DFT results

Formula & Functional & Remark & Result \\
\hline
the reaction cyclo[CH(O)CHCHCHCH]* → (Cp)* + O* on Mo(321) & harmonic transition-state theory on optB88-vdW//rev-vdW-DF2 & the same calculation in rev-vdW-DF2 missed its lab check on barriers & log10 of the forward rate constant in s⁻¹ (200 °C) 11.0; log10 of the forward rate constant in s⁻¹ (300 °C) 11.4; log10 of the forward rate constant in s⁻¹ (400 °C) 11.7; log10 of the backward rate constant in s⁻¹ (300 °C, per site at unit coverages) -6.5 \\
reaction CCHC(C)CHO* + O* → CCHC(C)CO* + OH* on the Ru(10-11) surface & harmonic transition-state theory on r2SCAN+rVV10//rev-vdW-DF2 & the same calculation in rev-vdW-DF2 missed its lab check on barriers & log10 of the forward rate constant in s⁻¹ (200 °C, per site at unit coverages) -3.5; log10 of the forward rate constant in s⁻¹ (300 °C, per site at unit coverages) -0.7; log10 of the forward rate constant in s⁻¹ (400 °C, per site at unit coverages) 1.3; log10 of the backward rate constant in s⁻¹ (300 °C, per site at unit coverages) 3.8 \\